DFT results

[PBE+D3] monoclinic AlInN2 in Cm, no. 8 (remark: doubtful: it includes the strain energy of another functional's geometry): energy of mixing from InN and AlN in the P63mc structure = 27.31 meV/atom